First-principles data

compound	symmetry	case	theory	remark	result
HfAl$_2$O$_5$ (amorphous)	-	reaction Al-O + H2 → Al-H + H-O of one molecule with one Al-O bond, single 1.66 Å bond picked for low TS energy, attacked Al 4-fold coordinated by O, leaving O 2-fold coordinated by Al, bond angle at that O 139°	rev-vdW-DF2 on r²SCAN+rVV10 geometries	not checked against measurements; a learned potential made the glass; other bonds change too; the search is unsure in glasses with a metal	pre-reactive complex energy relative to the separated reactants (free molecule and empty glass) 0.59 eV
HfZrO$_4$	Pc	Ga–W complex (Ga$_{Hf}$–W$_{Hf}$), polar orthorhombic phase, Hf and Zr in alternate (001) planes, charge -2, spin 3/2, about C1 symmetry, nucleus: Zr with 7 O at 2.04 to 2.25 Å, 3.43 Å from the atom with the most spin	DD-PBE0 on HSE06 geometries	not checked against measurements; the sign means little, as η is near 1	⁹¹Zr quadrupole coupling constant C$_Q$ -14.8 MHz
β-Si$_3$N$_4$	-	B–Si complex (B$_{Si}$–Si$_{N}$), charge +1, spin 1/2, on the N site with 3 Si at a mean 1.73 Å, about C1 symmetry, nucleus: N with 1 B at 1.55 Å and 2 Si at 1.74 to 1.75 Å, 2.54 Å from the atom with the most spin	r²SCAN on HSE06 geometries	-	C$_Q$(¹⁴N) -1.93 MHz; site spin magnetisation (Voronoi-cell integration) 0.120 electrons
reaction Rh(EtCp)(cod)* → Rh(cyclo[CH2CH2CHCHCH2CHCHCH])(EtCp)* + H* on Rh(211) precovered with 11.2 H per nm²	-	1.78 nm² cell, cod: 1,5-cyclooctadiene	rev-vdW-DF2	this method missed its lab check on clean surfaces' barriers; an adsorbate's ring lies on the surface, and has nearly left its metal; the barrier may be too high, as the path starts above the reactants' lowest state	activation energy (E$_a$) relative to the adsorbed reactant state 0.97 eV
GaAlSb$_2$	P$\bar{4}$m2	Pd atom occupying an Al lattice site, chemically ordered alloy, elemental reservoirs (Δμ$_i$ = 0 for all species)	rev-vdW-DF2 with HSE06 band edges	not checked against measurements	defect formation energy at mid-gap 1.37 eV; preferred defect charge q with the electron chemical potential at mid-gap -1 e
W at the coincidence interface of Cu(111) with N-terminated TiN(111)	-	one solute atom per 0.66 nm², matched at 4:3 surface cells, rotated by 30°, TiN strained by -2.4% and -2.4%	RPBE	the same calculation in r2SCAN missed its lab check; an idealized interface, with no sites tried inside the TiN; the two sides sheared, so it depends on the coverage	change in Griffith work of interfacial separation per solute atom (Rice-Wang, negative if embrittling), solute on the TiN fracture surface -0.35 eV
SiO$_2$(101) (α-cristobalite, 4.9 single silanols/nm²)	-	band of the O-H stretch of weakly hydrogen-bonded OH bonded to Si (the lower in wavenumber of 2 such; one mode per cell) at the reacting site before the step O-HfCl3* + glycol → O-HfCl2(OCH2CH2OH)* + HCl (earlier: HfCl4 binds at O-H and loses Cl as HCl), slab model with a cell area of 1.6 nm²	r²SCAN+rVV10	such values missed their lab check in r2SCAN+rVV10; rough for a hydrogen-bonded group	anharmonicity-corrected wavenumber (Morse model) 3509 cm^-1
Ni$_2$Si	Pnma	isolated [100] nanowire with a diameter of 0.64 nm, made, wire stoichiometry Ni$_{10}$Si$_5$, 15 atoms in the 1D unit cell	PBEsol on rescaled r²SCAN geometries	not checked against measurements; partly reconstructed from the ideal cut	formation energy per atom relative to the parent bulk crystal at 0 K 1.091 eV per atom; excess energy per unit nominal surface area at 0 K 2.64 J m-2
reaction TiCl$_4$* + H* → TiCl$_3$* + HCl* on the Si/Ti-terminated Ti$_5$Si$_3$(0001) surface	-	-	optB88-vdW//rev-vdW-DF2	the same calculation in rev-vdW-DF2 missed its lab check; the program warned about an electronic state; a much lower path may exist; the path's real top is probably higher; only an estimate, as no saddle converged	transition-state energy relative to the separately adsorbed reactants 2.58 eV
amorphous SiO$_2$ on the ($\bar{2}$01) surface of β-Ga$_2$O$_3$	-	Ga atom (bonded to 1 H at 1.60 Å and 3 O at 1.81 to 1.88 Å; bonded to the added H; 0.6 Å into the β-Ga2O3 from the interface) at interstitial H (charge -1; 1.1 Å into the β-Ga2O3 from the interface) in a stack	PBEsol ΔSCF on HSE06 geometries	atoms' shifts narrowly missed their lab check; one small model of the interface; includes a wider rearrangement of the stack; a lower structure may be missing	Ga 2p CLS vs. the mean Ga 2p line in pristine β-Ga$_2$O$_3$ -0.53 eV; initial-state part of the Ga 2p shift (relative to the mean line inside the β-Ga2O3 without the defect) -0.32 eV; final-state (screening) part of the Ga 2p shift (relative to the mean line inside the β-Ga2O3 without the defect) -0.21 eV
amorphous multicomponent oxide with In, Ga and Zn cations in a mole ratio of 1:1:4	-	In atom (bonded to 4 O and 1 H; to 4 O without the defect; 2.10 Å from the defect) at an O vacancy holding two H (charge 0; as two H on metals; the missing O was bonded to 1 In, 1 Ga and 2 Zn; nearest metals Ga at 1.8 Å, Zn at 2.1 Å, In at 2.4 Å, Zn at 2.6 Å and Ga at 3.3 Å)	r²SCAN	such values missed their lab check, which had only other elements; a learned potential made the glass	¹¹⁵In quadrupolar coupling constant C_Q -138 MHz; η$_Q$ 0.55
1:2:4 reaction of gaseous Ni(PF$_3$)$_4$, SiCl$_4$ and H$_2$ yielding one formula unit of solid NiSi$_2$ plus 4 PF$_3$(g) and 8 HCl(g)	-	-	RPBE//rev-vdW-DF2	this method missed its lab check, putting depositions too far uphill	thermodynamic driving force as ΔG of reaction at 400 °C, each gas at 1 bar 0.23 eV